First-principles data

1. α-cristobalite SiO2(101) with 4.9 single silanols per nm², surface O atom (bonded to 2 Si; 2.9 Å below the surface's top heavy atom; one of 8 alike): r2SCAN on r2SCAN+rVV10 geometries Bader charge of O (ground state) -1.62 e, Bader charge of O (with the core hole, counting its charge) -0.90 e
2. a-Al₂O₃ functionalized with OH at 7.2 groups/nm², surface Al atom (bonded to 4 O; 3.4 Å below the adsorbate-free surface's top heavy atom) beside intact adsorbed MoF6, adsorbed at a surface density of 0.90 × 10¹⁴ per cm²: r2SCAN ΔSCF on r2SCAN+rVV10 geometries (remark: its lab check passed, but had no case like this; one small patch, and a learned potential made the glass; the surface is metastable, as it has a lower form; includes a rearrangement of the slab; its calibration, in a metal, may not carry over; at best metastable, as a reacted form is lower; a bond of the surface opens) core-level Al 2p3/2 binding energy (from the vacuum level of the adsorbate-free surface, calibrated to one measured line) 79.95 eV
3. amorphous In-Ga-Zn oxide (In:Ga:Zn = 3:1:1), O atom (bonded to 1 In, 1 Ga and 1 Zn; 3.16 Å from the defect) at an O vacancy holding two H (charge +2; as one H on metal and a hydroxyl; the missing O was bonded to 1 In and 3 Zn; nearest metals In at 2.0 Å, Zn at 2.1 Å, Zn at 2.3 Å, Zn at 2.8 Å and Zn at 3.1 Å): r²SCAN (remark: not checked against measurements; a learned potential made the glass; without the cell's charged background, about 0.2 eV higher per unit of positive charge; with the core hole its sign may differ) initial-state O 1s binding-energy shift (relative to its element's mean in the defect-free film) -0.46 eV, initial-state O 1s binding-energy shift (relative to the same atom without the defect) 0.10 eV
4. Zr substituting for Hf at the 180° domain wall on (010) in ferroelectric orthorhombic (Pca2_1) HfO₂, with the tetragonal pattern reversed and the polar layers in register, which is locally Pbca, at +1% biaxial strain across the polar axis, charge 0, defect at (0, 0, 0) of the non-polar parent's cell, one defect per 53 Å² of wall: r2SCAN on r2SCAN+rVV10 geometries (remark: not checked against measurements) binding energy to the wall (positive if they attract) 0.002 eV, size of its energy difference between the two domains 0.000 eV
5. amorphous oxide with a metal composition of In:Ga:Zn = 1:1:4, O atom (bonded to 1 In and 3 Zn; 2.67 Å from the defect) (the lower in shift of 2 such) at an O vacancy holding one H (charge -1; as H on metal; the missing O was bonded to 4 Zn; nearest metals Zn at 1.5 Å, Zn at 1.7 Å, In at 2.1 Å, Zn at 2.7 Å and Zn at 3.3 Å): r²SCAN (remark: not checked against measurements; a learned potential made the glass; it may ionize in a larger cell; metals trap two of the electrons, and in HSE06 such forms are almost never as stable as charge +1; without the cell's charged background, about 0.2 eV higher per unit of positive charge; with the core hole its sign may differ) initial-state O 1s binding-energy shift (relative to its element's mean in the defect-free film) -0.51 eV, initial-state O 1s binding-energy shift (relative to the same atom without the defect) -0.35 eV
6. adsorbed Ru(CH₃CH(CH₂)CH₃)Cl(CO)₃ on the aluminum-terminated (100) surface of RuAl: rev-vdW-DF2 Ru-Cl bond length within the adsorbate 2.62 Å
7. 4H-silicon carbide, pair made of a phosphorus atom occupying a carbon lattice site and a vacant carbon site, charge-state-specific ground-state geometry: HSE06 (remark: its two charges lie on unlike sites or axes; not checked against measurements) transition level above the valence band top at a hydrostatic volume change of -1.5% (+1/-1) 2.307 eV, transition level above the valence band top at a hydrostatic volume change of +1.5% (+1/-1) 2.280 eV, transition level above the valence band top at -2% biaxial strain in the (001) plane (+1/-1) 2.188 eV, transition level above the valence band top at +2% biaxial strain in the (001) plane (+1/-1) 2.253 eV, transition level above the valence band top at -1% strain under uniaxial stress along [100] in the most favourable orientation (+1/-1) 2.238 eV, transition level above the valence band top at +1% strain under uniaxial stress along [100] in the most favourable orientation (+1/-1) 2.231 eV
8. amorphous InGaZnO₄ (a-InGaZnO₄), O atom (neighbours In at 2.08 Å (which has 5 O), In at 2.12 Å (4 O), In at 2.38 Å (4 O); H at 2.25 Å; 2.16 Å from the defect) at an O vacancy holding one H (charge -1; as H on metal; the missing O was bonded to 3 In and 1 Ga; nearest metals In at 1.6 Å, In at 1.8 Å, In at 2.2 Å, Zn at 3.5 Å and Ga at 3.6 Å): LAK ΔSCF on r2SCAN geometries (remark: not checked against measurements; a learned potential made the glass; metals trap two of the electrons, and in HSE06 such forms are almost never as stable as charge +1; without the cell's charged background, about 0.2 eV higher per unit of positive charge) core-level O 1s binding-energy shift (relative to its element's mean in the defect-free film) -1.27 eV